PBEsol ΔSCF on r²SCAN geometries predicts that the As_B–Be_B complex in c-BAs (charge +1, atom: As with 4 As at 2.34 to 2.36 Å, part of the defect) (remark: such values missed their lab check; one k-point can split like atoms by about 0.3 eV) has an As 3d core-level binding energy shift from the defect-free crystal of 1.19 eV.